Computed values

Q: What does r2SCAN+D3(BJ)-ATM give for C22H14N2 (P21/c)?
A: The calculated lowest direct band-gap energy E_dir is 2.296 eV.

Task: estimate the r2SCAN+D3(BJ) result for Nb3VSe8 (P-6m2).
Answer: net magnetization 0.31 μ_B/atom